DFT results

[PBE] NbN on nitride planes Al·Al·Al·Al·Al·Ga on GaN at +0% strain, In in channel plane 2 (remark: planes in order from the GaN): areal carrier density = 16.5 10¹²/cm², average barrier height = 1.60 eV, smallest buckling amplitude among the nitride planes = 0.58 Å, depth of the confined electron gas = 3.83 Å, subband spacing = 0.809 eV
[PBE] Zr-capped nitride stack on GaN (cation planes 7 × Al then 3 × Ga, strain +0.5%, channel plane no. 4 containing In) (remark: planes in order from the GaN): areal carrier density = 19.4 10¹²/cm², average barrier height = 1.49 eV, smallest buckling amplitude among the nitride planes = 0.57 Å, depth of the confined electron gas = 7.89 Å, subband spacing = 0.956 eV
[PBE] −2.4%-strained GaN heterostructure with five AlN and then three GaN monolayers, a top layer of MoN and indium in plane 2 of the channel (remark: planes in order from the GaN): areal carrier density = 14.0 10¹²/cm², average barrier height = 1.53 eV, smallest buckling amplitude among the nitride planes = 0.61 Å, depth of the confined electron gas = 3.82 Å, subband spacing = 1.03 eV
[PBE] TiN-gated GaN with a 10-monolayer nitride barrier (layer sequence 8×Al, 2×Ga) and In in channel monolayer 7 at strain ε = −1% (remark: planes in order from the GaN): areal carrier density = 17.1 10¹²/cm², average barrier height = 1.73 eV, smallest buckling amplitude among the nitride planes = 0.59 Å, depth of the confined electron gas = 14.5 Å, subband spacing = 0.619 eV
[PBE] HfN on nitride planes Al·Al·Ga·Al·Ga·Al·Ga·Al·Ga·Al on GaN at −2% strain, In in channel plane 2 (remark: planes in order from the GaN): areal carrier density = 16.9 10¹²/cm², smallest buckling amplitude among the nitride planes = 0.61 Å, depth of the confined electron gas = 3.74 Å, subband spacing = 1.01 eV
[LDA] NbC on GaN with a 14-plane AlN interlayer (strain −2.4%, indium in plane no. 4 of the channel) (remark: planes in order from the GaN): areal carrier density = 25.3 10¹²/cm², average barrier height = 2.25 eV, smallest buckling amplitude among the nitride planes = 0.58 Å, depth of the confined electron gas = 7.75 Å, subband spacing = 1.18 eV
[PBE] TiC/AlN (11 ML)/GaN at +0% strain with In in plane 4 of the channel (remark: planes in order from the GaN): areal carrier density = 14.3 10¹²/cm², average barrier height = 2.23 eV, smallest buckling amplitude among the nitride planes = 0.58 Å, depth of the confined electron gas = 8.03 Å, subband spacing = 0.980 eV
[DFT-PBEsol] Sc/AlN (14 ML)/GaN at −1.4% strain with In in channel plane 4 (remark: planes in order from the GaN): areal carrier density = 40.2 10¹²/cm², average barrier height = 1.38 eV, smallest buckling amplitude among the nitride planes = 0.58 Å, depth of the confined electron gas = 7.57 Å, subband spacing = 1.05 eV